First-principles data

compound; space group; system; functional; mean distance to the closest neighbouring atom [angstrom]; minimum first-shell coordination distance d_min of Al [angstrom]; largest Al–ligand distance in the first coordination shell [angstrom]
CuCo2Al3; I4/mmm; +2.25% shear strain between [100] and [001]; r2SCAN; 2.434; 2.409; 2.970